{"formula": "Nb2TiMo", "sg": "P4/mmm", "xc": "PET-OMat-S (machine-learned potential)", "lowest optical phonon frequency at Γ (imaginary shown as negative) [cm⁻¹]": 111.8}
{"formula": "monoclinic BiK5O5", "sg": "C2/m", "xc": "mBJ", "electron band mass [m₀]": 1.35}
{"formula": "orthorhombic AsBi2Cd6Ti15", "sg": "Fmmm", "xc": "rev-vdW-DF2", "remark": "doubtful: it includes the strain energy of another functional's geometry", "ΔEf [eV/atom]": -0.1}
{"formula": "triclinic Au8BiIn2", "sg": "P-1", "case": "-1.6% isotropic strain within the (100) plane", "xc": "DFT-PBEsol", "volume [Å3/atom]": 20}
{"formula": "Ba2ScBiN6", "sg": "P4/mmm", "xc": "DFT-HSE06", "volume [Å3/atom]": 16}
{"formula": "MoRh", "sg": "Cmmm", "xc": "DFT-r2SCAN", "ΔEf [eV/atom]": -0.1}
{"formula": "tetragonal ordered Fe3Ga0.5In0.5", "sg": "P4/mmm", "xc": "DFT-PBEsol", "C13 [GPa]": 163.8, "C33 [GPa]": 212.0, "C44 [GPa]": 128.1, "largest local spin magnetic moment μ_spin [μ_B]": 2.434, "Poisson's ratio (Hill)": 0.330}
{"formula": "cubic C2GeN4", "sg": "Pn-3m", "xc": "DFT-HSE06", "calculated bandgap energy [eV]": 5.7}
{"formula": "monoclinic Nb4Sc", "sg": "C2/m", "xc": "DFT-r2SCAN", "crystal density [g cm⁻³]": 7.366, "average distance from each atom to its closest neighbor [Å]": 2.824, "cell length a [Å]": 14.06, "lattice constant b [Å]": 4.760, "c-axis lattice parameter [Å]": 2.824, "β (conventional cell) [°]": 96.50}
{"formula": "HfTiNi2Ge4", "sg": "P4mm", "xc": "HISS", "calculated bandgap energy [eV]": 0.0}
{"formula": "trigonal HfNbS4", "sg": "P-3m1", "case": "+2.4% [1-100] uniaxial strain", "xc": "rVV10", "average DOS within approximately ±0.4 eV of the Fermi level [states/eV per atom]": 0.390, "energy relative to the unstrained structure [meV atom⁻¹]": 4.887, "uniaxial stress (tension positive) [GPa]": 3.050}
{"formula": "monoclinic AsFMgO4Pb", "sg": "C2/c", "xc": "mBJ", "electron band mass [m₀]": 1.12}